[GGA-PBEsol] Ta2WC3 (space group P63mc), (10-11) surface: γ_surf = 3.26 J m⁻²
[r²SCAN] Cu11Au7Si2 (space group C2), (310) surface: γ_surf = 1.31 J m⁻²
[r²SCAN] O4PdZn2 (space group P4_122, no. 91), (112) slab: γ_surf = 1.60 J m⁻²
[r²SCAN] Fe3GeMn2Si2 (space group Cmcm, no. 63), (010) slab: γ_surf = 1.78 J m⁻²
[r2SCAN+rVV10] Ir2La3Os4 (space group P-3m1, no. 164), (10-11) slab: γ_surf = 1.79 J m⁻²
[r²SCAN] Au3CaCu4O12 (space group Im-3, no. 204), (111) slab: γ_surf = 1.36 J m⁻²
[r²SCAN] Co3Ir (space group P63/mmc), (20-21) surface: γ_surf = 2.46 J m⁻²
[r²SCAN] GaGe5Sr10 (space group I422, no. 97), (102) slab: γ_surf = 0.64 J m⁻²
[r²SCAN] B6Ir3Nb4 (space group P-6m2, no. 187), (0001) slab: γ_surf = 2.05 J m⁻²
[r2SCAN+rVV10] Al2As2Ca3Se2 (space group R-3m, no. 166), (01-18) slab: γ_surf = 0.62 J m⁻²
[r²SCAN] NZr2 (space group P4_2/mnm, no. 136), (110) slab: γ_surf = 2.17 J m⁻²
[r²SCAN] SrRhSn4 (space group Cmcm), (130) surface: γ_surf = 0.58 J m⁻²
[r²SCAN] As3Co2Ge (space group P2_1, no. 4), (100) slab: γ_surf = 1.09 J m⁻²
[r2SCAN+rVV10] HfOS (space group P213), (110) surface: γ_surf = 1.24 J m⁻²
[r²SCAN] F12LiMg4Rh (space group I4_1md, no. 109), (101) slab (remark: may be polar): γ_surf = 0.89 J m⁻²
[r²SCAN] Ca3RuO (space group Pm-3m), (100) surface: γ_surf = 0.78 J m⁻²
[r²SCAN] Pd4Si (space group Cmmm, no. 65), (131) slab: γ_surf = 1.51 J m⁻²
[r²SCAN] Mn3Os2Si (space group Immm, no. 71), (100) slab: γ_surf = 2.24 J m⁻²
[r²SCAN] Cl4GeH12S12Zn7 (space group C2, no. 5), (10-1) slab: γ_surf = 0.29 J m⁻²
[r²SCAN] AgAuLi2O2 (space group Fmmm, no. 69), (010) slab: γ_surf = 0.44 J m⁻²
[r2SCAN+rVV10] H6Na8O8 (space group P-1, no. 2), (010) slab: γ_surf = 0.42 J m⁻²
[r²SCAN] LaPd5Hg4 (space group Cmmm), (010) surface: γ_surf = 0.41 J m⁻²
[r²SCAN] InAl3N4 (space group P-43m), (331) surface (remark: may be polar): γ_surf = 2.50 J m⁻²
[r²SCAN] Al2Li2Rh2SiZn (space group P-4m2, no. 115), (001) slab: γ_surf = 1.24 J m⁻²
[r2SCAN+rVV10] beta-FSY, (10-10) slab: γ_surf = 0.82 J m⁻²
[r²SCAN] K7NaSn8O12 (space group R32), (10-14) surface: γ_surf = 0.41 J m⁻²
[r²SCAN] S4TaTl3 (space group I-43m, no. 217), (110) slab: γ_surf = 0.13 J m⁻²
[r²SCAN] CaO28Si8TcY6 (space group P1, no. 1), (1-10) slab: γ_surf = 1.18 J m⁻²
[r2SCAN+rVV10] C2F5N2Sb (space group Cmcm, no. 63), (130) slab: γ_surf = 0.17 J m⁻²
[r²SCAN] BiZnO3 (space group R3), (01-15) surface: γ_surf = 0.48 J m⁻²
[r²SCAN] Cu47Ge6Pd (space group P-6, no. 174), (10-10) slab: γ_surf = 1.40 J m⁻²
[r²SCAN] Ba5O13Sn4 (space group P4/mmm, no. 123), (101) slab: γ_surf = 1.22 J m⁻²